Simulation summary

compound & symmetry & method & remark & formation energy from the elements [eV atom⁻¹] & lab value \\
\hline
tetragonal AgPtCu$_{10}$ & I4/mmm, #139 & hybrid DFT (HSE06) & - & -0.02 & - \\
tetragonal ZrRu$_{2}$Si$_{2}$ & I4/mmm, #139 & r2SCAN+SOC & - & -0.84 & - \\
CdMg5Te6 & Cm & DFT-PBEsol & - & -0.75 & - \\
orthorhombic ordered Hg$_{0.25}$Mg$_{0.75}$Te & Pmm2, #25 & hybrid DFT (HSE06) & - & -0.84 & - \\
orthorhombic Hf$_{2}$Ga$_{2}$Al & Fdd2, #43 & DFT (r2SCAN) & - & -0.57 & - \\
tetragonal Co$_{4}$Pt$_{5}$Zn & P4/mmm, #123 & r2SCAN-L & - & -0.16 & - \\
monoclinic Sn$_{6}$S$_{5}$ & C2/m, #12 & PET-OMAD-S (machine-learned potential) & - & -0.36 & - \\
monoclinic GeO$_{2}$ & C2/m, #12 & SOGGA & doubtful: it includes the strain energy of another functional's geometry & -1.75 & GeO2 (phase not stated): formation enthalpy -539.2 kJ/mol, or -1.863 eV/atom \\